[CHGNet 0.3.0 (machine-learned potential)] hcp nickel (P6_3/mmc, no. 194), +4.5% [1-100]/[11-20] shear strain: lowest Γ-point phonon frequency excluding acoustic modes (imaginary reported as negative) = 124.4 1/cm
[vdW-DF-cx] NbPt2S2Se4 (P3m1): cell volume per atom = 20 Å^3/atom